Simulation summary

When a (001)-oriented freestanding β-Ga₂O₃ (C2/m) film 6 cation layers thick (indexed on a 12.2 × 3.0 × 5.8 Å cell, 2×1 cell, with 1 × (O replaced by 2 Cl) on each face per 37 Å² cell) is calculated with r2SCAN+rVV10 (remark: not checked against measurements; the k-mesh can miss a band edge), the electron affinity (from the bulk band edge, mean of both faces) is 5.51 eV.

When a freestanding (100)-oriented antipolar Pbca HfO₂ thin film with a thickness of 6 cation layers (indexed on a 10.0 × 5.2 × 5.0 Å cell, with 2 NH3 taken up on each face per 26 Å² cell) is calculated with one-shot HSE06 on r2SCAN+rVV10 orbitals and geometries (remark: not checked against measurements; sensitive to the arrangement of H; the k-mesh can miss a band edge), the electron affinity (from the bulk band edge, mean of both faces) is -0.79 eV.

When an unsupported (100) nanosheet of 6 cation layers taken from the θ polymorph of Al₂O₃ (C2/m) (indexed on a 11.8 × 2.9 × 5.6 Å cell, 2×1 cell, with 1 × (3 O replaced by 2 N) on each face per 33 Å² cell) is calculated with r2SCAN+rVV10 (remark: not checked against measurements; the k-mesh can miss a band edge), the electron affinity (from the bulk band edge, mean of both faces) is 3.18 eV.

When a slab model of the orthorhombic Pca21 Hf₀.₅Zr₀.₅O₂ (011) surface (free-standing, 8 cation layers) (polar axis c, Hf and Zr in alternate planes, with 3 H2O taken up on each face and 1 × (H⁺ taken off on the positive face and H⁺ added on the negative face) per 37 Å² cell) is calculated with one-shot HSE06 on r2SCAN+rVV10 orbitals and geometries (remark: not checked against measurements; some molecules are loosely bound and turn easily; sensitive to the arrangement of H; the k-mesh can miss a band edge), the electron affinity (from the bulk band edge, polarization's positive face) is 1.01 eV and the electron affinity (from the bulk band edge, polarization's negative face) is 1.65 eV.

We ran r2SCAN+rVV10 on a free-standing (100) film of 6 cation layers cut from non-polar orthorhombic (Pbcn) ZrO2 (indexed on a 5.0 × 5.6 × 5.2 Å cell, with 1 × (O replaced by NH) on each face per 29 Å² cell) (remark: not checked against measurements; the Pbcn crystal isn't quite a minimum; it may have no barrier to the lower form; sensitive to the arrangement of H; only metastable; the k-mesh can miss a band edge) and found that its electron affinity (from the bulk band edge, mean of both faces) is 1.63 eV.